Relaxed structures from a DFT study of Mg on Si's site next to interstitial F in SiC (P63mc)

They can include metastable forms and reference structures, such as a clean host or a free molecule. Learned potentials proposed many of the starting structures, and made any amorphous part.

A periodic cell (C200FMgSi199, net moment 1 μB), relaxed in DD-r2SCAN (15.1% exact exchange):
401
Lattice="15.3472 0 0 -7.6736 13.2911 0 0 0 20.0951" pbc="T T T"
Si 1.532 2.659 0.004
Si 4.604 2.659 0.004
Si 7.676 2.659 0.004
Si 10.746 2.659 0
Si 13.809 2.659 0
Si -3.07 5.317 0
Si -0.003 5.319 0.002
Si 3.069 5.318 0.002
Si 6.139 5.318 0.002
Si 9.21 5.319 0.002
Si -4.604 7.974 0
Si -1.535 7.974 0
Si -3.07 10.628 0.004
Si 0.001 10.63 0
Si 9.207 10.63 0
Si -4.606 13.289 0.004
Si -1.533 13.289 0.004
C 3.068 0 1.885
C 6.14 0 1.885
C 9.212 -0.001 1.877
C 12.278 0.001 1.88
C 15.343 -0.001 1.877
C 1.533 2.659 1.884
C 4.604 2.66 1.884
C 7.675 2.659 1.884
C 10.745 2.66 1.881
C 13.81 2.66 1.881
C -3.07 5.318 1.884
C -0.002 5.319 1.883
C 3.069 5.319 1.883
C 6.139 5.319 1.883
C 9.21 5.319 1.883
C -4.604 7.975 1.884
C -1.535 7.975 1.884
C 1.533 7.977 1.879
C 4.604 7.979 1.875
C 7.675 7.977 1.879
C -3.07 10.631 1.884
C 0.001 10.631 1.881
C 3.07 10.634 1.879
C 6.138 10.634 1.879
C 9.207 10.631 1.881
Si -0.006 1.771 2.504
Si 3.07 1.775 2.51
Si 6.138 1.775 2.51
Si 9.213 1.771 2.504
Si 12.277 1.772 2.51
Si -1.536 4.432 2.512
Si 1.532 4.434 2.508
Si 4.604 4.431 2.511
Si 7.676 4.434 2.508
Si 10.744 4.432 2.512
Si -3.07 7.09 2.513
Si 0 7.09 2.512
Si 3.069 7.095 2.503
Si 6.139 7.095 2.503
Si 9.208 7.09 2.512
Si -4.605 9.747 2.512
Si -1.534 9.747 2.512
Si 1.536 9.748 2.509
Si 4.604 9.749 2.508
Si 7.672 9.748 2.509
Si -6.145 12.403 2.503
Si -3.07 12.403 2.506
Si 0.006 12.403 2.503
Si 3.071 12.405 2.509
Si 6.137 12.405 2.509
C -0.01 1.769 4.387
C 3.07 1.776 4.401
C 6.138 1.776 4.401
C 9.217 1.769 4.387
C 12.278 1.772 4.398
C -1.536 4.432 4.401
C 1.531 4.434 4.393
C 4.604 4.434 4.401
C 7.676 4.434 4.393
C 10.743 4.432 4.401
C -3.07 7.091 4.403
C 0 7.091 4.401
C 3.069 7.102 4.386
C 6.139 7.102 4.386
C 9.208 7.091 4.401
C -4.605 9.749 4.401
C -1.534 9.749 4.401
C 1.536 9.75 4.397
C 7.672 9.75 4.397
C 4.604 9.752 4.396
C -6.149 12.402 4.387
C -3.07 12.405 4.392
C 0.01 12.402 4.387
C 3.072 12.405 4.397
C 6.136 12.405 4.397
Si 9.214 0 5.016
Si 12.278 0.001 5.02
Si 15.341 0 5.016
Si 1.519 2.656 4.999
Si 4.604 2.666 5.034
Si 7.688 2.656 4.999
Si 10.746 2.659 5.02
Si 13.809 2.659 5.02
Si -3.07 5.318 5.024
Si -0.001 5.318 5.024
Si 3.066 5.334 5
Si 6.142 5.334 5
Si 9.209 5.318 5.024
Si -4.605 7.976 5.024
Si -1.535 7.976 5.024
Si 1.535 7.98 5.018
Si 4.604 7.982 5.015
Si 7.673 7.98 5.018
Si -3.07 10.634 5.02
Si 0.003 10.633 5.017
Si 3.07 10.635 5.02
Si 6.137 10.635 5.02
Si 9.205 10.633 5.017
Si -4.618 13.285 4.991
Si -1.522 13.285 4.991
C 9.213 0 6.901
C 12.278 0.001 6.904
C 15.342 0 6.901
C 1.499 2.65 6.865
C 7.709 2.65 6.865
C 10.75 2.658 6.902
C 13.805 2.658 6.902
C -3.07 5.319 6.908
C -0.002 5.319 6.909
C 9.209 5.319 6.909
C 3.061 5.354 6.864
C 6.147 5.354 6.864
C -4.604 7.978 6.908
C -1.535 7.978 6.908
C 1.532 7.986 6.9
C 4.604 7.983 6.899
C 7.675 7.986 6.9
C -3.07 10.636 6.907
C 0.004 10.634 6.901
C 3.07 10.636 6.903
C 6.137 10.636 6.903
C 9.203 10.634 6.901
C -4.631 13.275 6.862
C -1.509 13.275 6.862
C 4.604 2.673 6.951
Si 4.604 0.813 7.419
Si 1.527 0.891 7.52
Si 7.681 0.891 7.52
Si 10.746 0.888 7.534
Si 13.809 0.888 7.534
Si -0.016 3.544 7.54
Si 9.224 3.544 7.54
Si 12.278 3.545 7.536
Si 2.962 3.607 7.489
Si 6.246 3.607 7.489
Si -1.536 6.205 7.538
Si 1.529 6.22 7.536
Si 4.604 6.208 7.52
Si 7.679 6.22 7.536
Si 10.744 6.205 7.538
Si -3.07 8.862 7.537
Si 0.001 8.865 7.534
Si 3.069 8.865 7.532
Si 6.139 8.865 7.532
Si 9.207 8.865 7.534
Si -4.613 11.512 7.529
Si -1.526 11.512 7.529
Si 1.538 11.521 7.533
Si 4.604 11.521 7.533
Si 7.67 11.521 7.533
Mg 4.604 2.718 9.238
C 4.604 0.532 9.256
C 2.839 3.676 9.302
C 6.369 3.676 9.302
C 1.532 0.893 9.416
C 7.676 0.893 9.416
C 10.747 0.887 9.425
C 13.808 0.887 9.425
C -0.043 3.54 9.433
C 9.251 3.54 9.433
C 12.278 3.547 9.426
C -1.538 6.208 9.427
C 1.515 6.246 9.426
C 4.604 6.203 9.41
C 7.693 6.246 9.426
C 10.746 6.208 9.427
C -3.07 8.863 9.427
C -0.003 8.869 9.424
C 3.07 8.867 9.423
C 6.138 8.867 9.423
C 9.211 8.869 9.424
C -4.622 11.496 9.425
C -1.517 11.496 9.425
C 1.538 11.522 9.425
C 4.604 11.522 9.424
C 7.67 11.522 9.425
Si -0.004 0.005 10.044
Si 9.212 0.005 10.044
Si 12.278 -0.001 10.046
Si 1.52 2.683 10.029
Si 7.687 2.683 10.029
Si 10.758 2.66 10.049
Si 13.797 2.66 10.049
Si -3.07 5.318 10.045
Si -0.001 5.319 10.041
Si 3.045 5.323 10.016
Si 6.163 5.323 10.016
Si 9.209 5.319 10.041
Si -4.605 7.977 10.046
Si -1.534 7.977 10.046
Si 1.529 7.991 10.046
Si 4.604 7.972 10.037
Si 7.679 7.991 10.046
Si -3.07 10.631 10.047
Si 0.012 10.626 10.049
Si 3.072 10.635 10.045
Si 6.136 10.635 10.045
Si 9.196 10.626 10.049
Si -4.642 13.263 10.053
Si -1.497 13.263 10.053
F 4.604 2.196 10.936
C 0 0.002 11.933
C 3.07 0.013 11.947
C 6.138 0.013 11.947
C 9.207 0.002 11.933
C 12.278 0.001 11.932
C 1.542 2.657 11.939
C 7.665 2.657 11.939
C 10.747 2.658 11.935
C 13.808 2.658 11.935
C -3.07 5.318 11.931
C 0.001 5.317 11.931
C 3.067 5.314 11.92
C 6.141 5.314 11.92
C 9.206 5.317 11.931
C -4.605 7.977 11.931
C -1.535 7.977 11.931
C 1.534 7.98 11.932
C 4.604 7.974 11.926
C 7.674 7.98 11.932
C -6.141 10.634 11.934
C -3.07 10.64 11.934
C 0.002 10.634 11.934
C 3.07 10.634 11.931
C 6.138 10.634 11.931
C 4.604 2.624 12.313
Si -0.005 1.777 12.561
Si 9.212 1.777 12.561
Si 12.278 1.772 12.565
Si -1.535 4.432 12.559
Si 1.536 4.43 12.563
Si 7.672 4.43 12.563
Si 10.743 4.432 12.559
Si 4.604 4.482 12.588
Si -3.07 7.089 12.558
Si 0.001 7.089 12.558
Si 3.067 7.089 12.552
Si 6.14 7.089 12.552
Si 9.207 7.089 12.558
Si -4.605 9.748 12.561
Si -1.535 9.748 12.561
Si 1.537 9.747 12.563
Si 4.604 9.745 12.556
Si 7.671 9.747 12.563
Si -6.144 12.401 12.567
Si -3.07 12.41 12.574
Si 0.004 12.401 12.567
Si 3.07 12.405 12.56
Si 6.138 12.405 12.56
Si 2.997 1.743 12.695
Si 6.211 1.743 12.695
C -3.07 7.089 14.449
C 0 7.088 14.45
C 3.069 7.083 14.447
C 6.138 7.083 14.447
C 9.208 7.088 14.45
C 4.604 9.744 14.448
C -0.004 1.772 14.456
C 3.039 1.754 14.544
C 6.169 1.754 14.544
C 9.212 1.772 14.456
C 12.278 1.771 14.454
C -1.535 4.43 14.451
C 1.534 4.425 14.459
C 4.604 4.426 14.475
C 7.673 4.425 14.459
C 10.743 4.43 14.451
C -4.604 9.747 14.452
C -1.535 9.747 14.452
C 1.536 9.744 14.452
C 7.672 9.744 14.452
C -6.142 12.4 14.458
C -3.07 12.409 14.467
C 0.002 12.4 14.458
C 3.07 12.404 14.451
C 6.138 12.404 14.451
Si 9.211 -0.001 15.075
Si 12.278 -0.001 15.072
Si 15.344 -0.001 15.075
Si 4.604 2.648 15.114
Si 1.513 2.661 15.11
Si 7.694 2.661 15.11
Si 10.746 2.659 15.074
Si 13.809 2.659 15.074
Si -3.07 5.317 15.071
Si -0.002 5.316 15.073
Si 3.064 5.315 15.082
Si 6.143 5.315 15.082
Si 9.21 5.316 15.073
Si -4.604 7.973 15.07
Si -1.535 7.973 15.07
Si 1.535 7.971 15.07
Si 4.604 7.971 15.068
Si 7.672 7.971 15.07
Si -3.07 10.63 15.077
Si 0.002 10.627 15.074
Si 3.07 10.631 15.07
Si 6.137 10.631 15.07
Si 9.206 10.627 15.074
Si -4.613 13.272 15.111
Si -1.526 13.272 15.111
C -0.001 -0.001 16.959
C 9.209 -0.001 16.959
C 12.277 -0.001 16.955
C -1.536 2.659 16.958
C 1.525 2.661 16.982
C 4.604 2.656 16.984
C 7.683 2.661 16.982
C 10.744 2.659 16.958
C -3.07 5.317 16.955
C -0.002 5.316 16.958
C 3.068 5.315 16.963
C 6.14 5.315 16.963
C 9.21 5.316 16.958
C -4.604 7.974 16.955
C -1.535 7.974 16.955
C 1.535 7.972 16.954
C 4.604 7.972 16.953
C 7.673 7.972 16.954
C -3.07 10.629 16.961
C 0 10.63 16.958
C 3.07 10.632 16.954
C 6.138 10.632 16.954
C 9.208 10.63 16.958
C -4.606 13.28 16.983
C -1.533 13.28 16.983
Si 1.531 0.884 17.596
Si 4.604 0.879 17.603
Si 7.677 0.884 17.596
Si 10.744 0.886 17.585
Si 13.811 0.886 17.585
Si -0.007 3.548 17.596
Si 3.065 3.545 17.599
Si 6.143 3.545 17.599
Si 9.215 3.548 17.596
Si 12.278 3.545 17.585
Si -1.536 6.203 17.584
Si 1.533 6.202 17.587
Si 4.604 6.202 17.587
Si 7.675 6.202 17.587
Si 10.744 6.203 17.584
Si -3.07 8.857 17.585
Si 0 8.858 17.583
Si 3.069 8.859 17.581
Si 6.139 8.859 17.581
Si 9.208 8.858 17.583
Si -4.605 11.51 17.597
Si -1.534 11.51 17.597
Si 1.535 11.517 17.584
Si 4.604 11.518 17.583
Si 7.672 11.517 17.584
C 1.533 0.885 19.481
C 4.604 0.884 19.486
C 7.675 0.885 19.481
C 10.744 0.887 19.473
C 13.811 0.887 19.473
C -0.004 3.547 19.481
C 3.068 3.545 19.483
C 6.14 3.545 19.483
C 9.212 3.547 19.481
C 12.277 3.546 19.473
C -1.536 6.203 19.474
C 1.533 6.202 19.475
C 4.604 6.203 19.475
C 7.674 6.202 19.475
C 10.744 6.203 19.474
C -3.07 8.859 19.474
C -0.001 8.859 19.472
C 3.069 8.861 19.47
C 6.139 8.861 19.47
C 9.209 8.859 19.472
C -4.604 11.515 19.482
C -1.535 11.515 19.482
C 1.534 11.518 19.472
C 4.604 11.519 19.472
C 7.673 11.518 19.472
Si 12.278 0 20.093
Si 1.534 7.975 20.092
Si 4.604 7.976 20.09
Si 7.674 7.975 20.092
Si 3.07 10.632 20.092
Si 6.138 10.632 20.092
Si 1.537 13.29 20.093
Si 7.67 13.29 20.093

A periodic cell (C200FMgSi199, charge -1), relaxed in DD-r2SCAN (15.1% exact exchange):
401
Lattice="15.3472 0 0 -7.6736 13.2911 0 0 0 20.0951" pbc="T T T"
Si -1.536 2.659 -0.001
Si 1.532 2.658 0.003
Si 4.604 2.658 0.006
Si 7.677 2.659 0.005
Si 10.747 2.659 0.001
Si -3.069 5.317 0.001
Si -0.003 5.318 0.003
Si 3.068 5.318 0.004
Si 6.14 5.319 0.004
Si 9.212 5.319 0.004
Si -4.604 7.975 0
Si -1.535 7.974 0.001
Si 1.533 7.976 -0.001
Si 7.675 7.976 -0.002
Si -3.07 10.629 0.004
Si 0.001 10.629 0.001
Si 9.208 10.63 -0.002
Si -4.606 13.289 0.004
Si -1.533 13.288 0.005
Si 1.538 13.289 -0.002
C 3.067 -0.001 1.883
C 6.14 -0.001 1.884
C 12.277 0 1.879
C 15.343 -0.001 1.875
C 1.532 2.658 1.883
C 4.603 2.659 1.882
C 7.675 2.658 1.884
C 10.746 2.659 1.88
C 13.81 2.659 1.88
C -3.07 5.317 1.884
C -0.003 5.318 1.883
C 3.068 5.319 1.883
C 6.138 5.319 1.883
C 9.21 5.319 1.883
C -4.605 7.975 1.884
C -1.536 7.975 1.884
C 1.532 7.976 1.88
C 4.603 7.979 1.875
C 7.675 7.977 1.878
C -3.07 10.63 1.883
C 0 10.63 1.88
C 3.069 10.633 1.879
C 6.138 10.633 1.878
C 9.207 10.63 1.878
C 1.538 13.289 1.876
Si -0.005 1.77 2.506
Si 3.07 1.774 2.513
Si 6.137 1.773 2.513
Si 9.213 1.769 2.505
Si 12.277 1.772 2.511
Si -1.536 4.431 2.514
Si 1.532 4.432 2.509
Si 4.603 4.429 2.513
Si 7.676 4.433 2.509
Si 10.743 4.431 2.514
Si -3.07 7.089 2.515
Si -0.001 7.089 2.514
Si 3.069 7.094 2.506
Si 6.138 7.095 2.504
Si 9.208 7.09 2.514
Si -4.605 9.747 2.514
Si -1.535 9.747 2.514
Si 1.535 9.747 2.511
Si 4.603 9.749 2.509
Si 7.672 9.748 2.51
Si -6.145 12.402 2.504
Si -3.07 12.402 2.509
Si 0.005 12.402 2.505
Si 3.07 12.404 2.51
Si 6.137 12.405 2.509
C -0.01 1.768 4.386
C 3.068 1.773 4.397
C 6.137 1.773 4.397
C 9.218 1.767 4.384
C 12.277 1.771 4.398
C -1.536 4.431 4.402
C 1.531 4.433 4.392
C 4.602 4.431 4.397
C 7.675 4.433 4.391
C 10.742 4.431 4.402
C -3.071 7.089 4.403
C -0.001 7.09 4.402
C 3.068 7.099 4.386
C 6.138 7.102 4.383
C 9.207 7.09 4.402
C -4.606 9.747 4.402
C -1.535 9.747 4.402
C 1.535 9.748 4.398
C 7.671 9.748 4.396
C 4.603 9.751 4.396
C -6.151 12.4 4.383
C -3.071 12.403 4.391
C 0.009 12.4 4.384
C 3.071 12.404 4.397
C 6.135 12.404 4.396
Si 12.276 0 5.022
Si 1.522 2.654 5.003
Si 4.602 2.66 5.045
Si 7.685 2.652 4.999
Si 10.743 2.657 5.022
Si 13.81 2.657 5.022
Si -3.071 5.316 5.027
Si 0 5.317 5.026
Si 3.067 5.329 5.003
Si 6.138 5.333 4.998
Si 9.205 5.316 5.026
Si -4.606 7.976 5.027
Si -1.535 7.976 5.027
Si 1.535 7.978 5.022
Si 4.603 7.98 5.017
Si 7.671 7.978 5.021
Si -3.071 10.636 5.026
Si 0.002 10.634 5.022
Si 3.069 10.634 5.022
Si 6.137 10.634 5.021
Si 9.204 10.633 5.021
Si -4.619 13.284 4.998
Si -1.524 13.284 4.999
Si 1.537 13.29 5.018
Si 7.668 13.289 5.017
C 12.276 0 6.904
C 1.502 2.649 6.865
C 7.706 2.646 6.856
C 4.602 2.66 6.936
C 10.747 2.657 6.903
C 13.805 2.657 6.902
C -0.002 5.318 6.909
C 3.061 5.349 6.865
C 9.206 5.317 6.91
C 12.276 5.317 6.909
C 6.141 5.355 6.855
C -4.606 7.976 6.909
C -1.536 7.976 6.909
C 1.532 7.982 6.902
C 4.602 7.982 6.899
C 7.673 7.982 6.901
C -3.071 10.635 6.91
C 0.003 10.63 6.903
C 3.069 10.635 6.904
C 6.136 10.635 6.903
C 9.201 10.63 6.901
C -4.637 13.269 6.855
C -1.508 13.27 6.856
C 1.538 13.289 6.9
C 7.666 13.289 6.899
Si 4.601 0.779 7.477
Si 1.532 0.887 7.519
Si 7.67 0.888 7.519
Si 10.742 0.886 7.534
Si 13.809 0.886 7.534
Si -0.012 3.541 7.54
Si 9.213 3.54 7.541
Si 12.275 3.542 7.537
Si 2.981 3.596 7.493
Si 6.23 3.601 7.477
Si -1.536 6.203 7.539
Si 1.532 6.214 7.54
Si 4.602 6.204 7.519
Si 7.671 6.213 7.539
Si 10.74 6.203 7.539
Si -3.071 8.863 7.539
Si 0.001 8.864 7.537
Si 3.068 8.864 7.534
Si 6.137 8.863 7.533
Si 9.204 8.863 7.536
Si -4.615 11.515 7.539
Si -1.529 11.517 7.541
Si 1.534 11.52 7.534
Si 4.602 11.52 7.534
Si 7.671 11.519 7.533
Mg 4.601 2.66 9.25
C 4.598 0.602 9.263
C 2.851 3.67 9.308
C 6.382 3.692 9.264
C 1.533 0.887 9.41
C 7.668 0.89 9.413
C 10.743 0.884 9.426
C 13.807 0.884 9.424
C -0.042 3.538 9.43
C 9.249 3.536 9.434
C 12.277 3.544 9.426
C -1.538 6.205 9.428
C 1.52 6.242 9.43
C 4.603 6.204 9.41
C 7.689 6.248 9.43
C 10.744 6.204 9.428
C -3.071 8.859 9.428
C 0 8.862 9.426
C 3.069 8.866 9.424
C 6.136 8.866 9.424
C 9.206 8.862 9.425
C -4.636 11.483 9.43
C -1.508 11.488 9.434
C 1.537 11.52 9.425
C 4.602 11.52 9.424
C 7.668 11.518 9.424
Si 0.004 0.004 10.037
Si 9.197 0.006 10.04
Si 12.275 -0.001 10.043
Si 1.529 2.677 10.018
Si 7.671 2.681 10.016
Si 10.754 2.658 10.047
Si 13.799 2.658 10.045
Si 0.001 5.316 10.039
Si 3.051 5.312 10.018
Si 6.159 5.312 10.006
Si 9.203 5.316 10.04
Si 12.276 5.316 10.044
Si -1.535 7.976 10.044
Si 1.528 7.986 10.045
Si 4.603 7.969 10.037
Si 7.678 7.988 10.045
Si 10.74 7.976 10.043
Si -3.071 10.637 10.04
Si 0.006 10.624 10.047
Si 3.069 10.635 10.043
Si 6.135 10.635 10.043
Si 9.199 10.622 10.045
Si -4.59 13.276 10.006
Si -1.556 13.282 10.016
F 4.906 2.483 10.982
C 0.001 0.002 11.928
C 3.075 0.01 11.925
C 6.132 0.017 11.942
C 9.204 0.003 11.932
C 12.276 0 11.931
C 1.539 2.658 11.931
C 7.655 2.656 11.942
C 10.744 2.657 11.935
C 13.807 2.657 11.934
C -3.071 5.316 11.931
C 0.002 5.315 11.932
C 3.072 5.313 11.931
C 6.133 5.307 11.925
C 9.203 5.315 11.933
C -4.606 7.976 11.931
C -1.535 7.976 11.931
C 1.533 7.98 11.934
C 4.603 7.973 11.928
C 7.672 7.979 11.934
C -3.071 10.639 11.933
C 0.001 10.633 11.935
C 3.069 10.634 11.931
C 6.137 10.634 11.93
C 9.204 10.632 11.934
C 4.615 2.652 12.356
Si 3.012 1.742 12.644
Si -0.001 1.776 12.553
Si 9.205 1.778 12.557
Si 12.276 1.772 12.561
Si -1.534 4.43 12.556
Si 1.538 4.428 12.56
Si 7.666 4.425 12.564
Si 10.74 4.431 12.557
Si 4.602 4.495 12.643
Si -3.071 7.089 12.556
Si 0 7.088 12.556
Si 3.066 7.088 12.553
Si 6.14 7.085 12.551
Si 9.206 7.087 12.556
Si -4.604 9.75 12.556
Si -1.536 9.75 12.557
Si 1.534 9.749 12.561
Si 4.603 9.746 12.555
Si 7.672 9.748 12.561
Si -6.135 12.406 12.551
Si -3.068 12.414 12.564
Si -0.007 12.405 12.557
Si 3.066 12.407 12.556
Si 6.14 12.406 12.555
Si 6.206 1.733 12.717
C -3.07 7.089 14.449
C 6.14 7.087 14.45
C 4.605 9.746 14.448
C -6.137 12.405 14.45
C 3.07 12.405 14.45
C 6.14 12.405 14.448
C 0.001 1.773 14.451
C 3.055 1.763 14.516
C 9.214 1.773 14.456
C 12.28 1.771 14.453
C -1.534 4.431 14.45
C 1.537 4.429 14.46
C 4.604 4.447 14.516
C 7.672 4.426 14.465
C 10.743 4.431 14.451
C 0 7.088 14.45
C 3.069 7.088 14.451
C 9.208 7.088 14.45
C -4.604 9.747 14.45
C -1.535 9.747 14.451
C 1.536 9.745 14.453
C 7.673 9.747 14.452
C -3.067 12.409 14.465
C 0.003 12.4 14.456
C 6.178 1.75 14.566
Si 0.001 0 15.068
Si 9.21 -0.001 15.072
Si 12.279 -0.001 15.069
Si -1.534 2.659 15.07
Si 1.525 2.661 15.096
Si 4.611 2.654 15.117
Si 7.698 2.66 15.115
Si 10.747 2.659 15.071
Si -3.069 5.317 15.069
Si 0 5.317 15.071
Si 3.062 5.324 15.096
Si 6.148 5.324 15.096
Si 9.209 5.317 15.073
Si -4.604 7.975 15.068
Si -1.535 7.974 15.069
Si 1.535 7.974 15.07
Si 4.605 7.973 15.068
Si 7.674 7.975 15.069
Si -6.139 10.632 15.069
Si -3.069 10.632 15.073
Si 0.002 10.629 15.071
Si 3.071 10.632 15.069
Si 6.139 10.633 15.068
Si -4.606 13.28 15.096
Si -1.524 13.269 15.115
C 0.001 0 16.955
C 9.209 0 16.958
C 12.278 0 16.954
C -1.534 2.659 16.956
C 1.529 2.661 16.974
C 4.605 2.658 16.988
C 7.686 2.663 16.987
C 10.745 2.66 16.958
C -3.069 5.317 16.955
C -0.001 5.317 16.958
C 3.064 5.32 16.974
C 6.145 5.32 16.974
C 9.211 5.318 16.96
C -4.603 7.974 16.954
C -1.535 7.974 16.955
C 1.534 7.974 16.956
C 4.605 7.974 16.955
C 7.675 7.974 16.955
C -6.138 10.632 16.955
C -3.069 10.63 16.96
C 0 10.63 16.958
C 3.07 10.633 16.954
C 6.139 10.633 16.953
C -4.604 13.285 16.974
C -1.533 13.278 16.987
Si 1.533 0.885 17.591
Si 4.605 0.88 17.602
Si 7.678 0.884 17.597
Si 10.745 0.887 17.583
Si 13.813 0.887 17.581
Si -0.004 3.547 17.591
Si 3.066 3.546 17.6
Si 6.145 3.547 17.602
Si 9.217 3.549 17.598
Si 12.279 3.545 17.583
Si -1.536 6.203 17.584
Si 1.531 6.205 17.591
Si 4.604 6.204 17.591
Si 7.679 6.205 17.592
Si 10.745 6.204 17.584
Si -3.069 8.858 17.584
Si 0 8.859 17.583
Si 3.069 8.86 17.581
Si 6.14 8.861 17.581
Si 9.209 8.86 17.581
Si -4.604 11.513 17.592
Si -1.534 11.509 17.598
Si 1.535 11.517 17.583
Si 4.604 11.519 17.581
Si 7.674 11.518 17.581
C 1.534 0.886 19.478
C 4.604 0.884 19.485
C 7.676 0.885 19.482
C 10.744 0.887 19.472
C 13.812 0.887 19.471
C -0.002 3.546 19.478
C 3.068 3.545 19.484
C 6.141 3.545 19.485
C 9.213 3.547 19.483
C 12.279 3.546 19.472
C -1.536 6.203 19.474
C 1.532 6.204 19.478
C 4.604 6.204 19.478
C 7.677 6.204 19.478
C 10.745 6.204 19.474
C -3.07 8.859 19.474
C -0.001 8.859 19.472
C 3.068 8.861 19.471
C 6.14 8.861 19.47
C 9.21 8.86 19.471
C -4.604 11.516 19.478
C -1.535 11.513 19.483
C 1.534 11.517 19.472
C 4.604 11.519 19.471
C 7.674 11.518 19.47
Si 12.278 0 20.092
Si 15.345 -0.001 20.092
Si 4.604 7.977 20.092
Si 3.069 10.633 20.092
Si 6.139 10.633 20.092
